Computed values

BaSr2CaTe4 (P2/m, #10), +1% biaxial strain in the (100) plane | r2SCAN+SOC | strain energy 1.361 meV/atom | half-trace of the in-plane stress tensor (compression negative) 0.567 GPa
CdI2-type SnSe2, +2.25% shear strain between [11-20] and [0001] | optB88-vdW | strain energy 0.361 meV/atom | shear stress 0.197 GPa
InAl2BN4 (P-42m, #111), +3% biaxial strain in the (001) plane, other dimensions held | DFT-PBEsol | strain energy 25.16 meV/atom | half-trace of the in-plane stress tensor (compression negative) 12.71 GPa
RbKAlF5 (Pmmm), +3% shear strain between [010] and [100] | DFT (LDA) | strain energy 0.816 meV/atom | shear stress 0.518 GPa
RuNi2Cu (P-6m2, #187), +0.5% biaxial strain in the (11-20) plane | PET-OMat-S (machine-learned potential) | strain energy 0.586 meV/atom | half-trace of the in-plane stress tensor (compression negative) 1.560 GPa
Ba4RhAsBrCl (P2/m), -1% uniaxial strain along [010] | DFT (r2SCAN) | strain energy 0.457 meV/atom | longitudinal stress in uniaxial tension (+) or compression (−) -0.407 GPa
AtCl3 (Cmc21, #36), +3.6% shear strain between [100] and [001] | PET-MAD-S 1.6+D3(BJ) (machine-learned potential) (remark: doubtful: it relaxed to a cell whose proportions differ from the given one's by over 8%) | strain energy 0.452 meV/atom | shear stress 0.118 GPa
delafossite CuInO2 (R-3m, #166), -0.5% uniaxial strain along [0001] | DFT (r2SCAN) | strain energy 0.304 meV/atom | longitudinal stress in uniaxial tension (+) or compression (−) -1.399 GPa
CaMgS2 (P4/mmm, #123), +3.6% biaxial strain in the (001) plane | DFT (r2SCAN) | strain energy 22.93 meV/atom | half-trace of the in-plane stress tensor (compression negative) 4.600 GPa
BeCdSi2As4 (I-4, #82), -2.25% uniaxial strain along [001], other dimensions held | WC | strain energy 3.888 meV/atom | longitudinal stress in uniaxial tension (+) or compression (−) -2.601 GPa
CdSb2 (I4122, #98), -1.5% biaxial strain in the (110) plane | MACE-MPA-0 (machine-learned potential) | strain energy 2.945 meV/atom | half-trace of the in-plane stress tensor (compression negative) -0.952 GPa
sphalerite-type CdSe, +3% uniaxial strain along [111], other dimensions held | SevenNet-0 (machine-learned potential) | strain energy 5.592 meV/atom | longitudinal stress in uniaxial tension (+) or compression (−) 1.953 GPa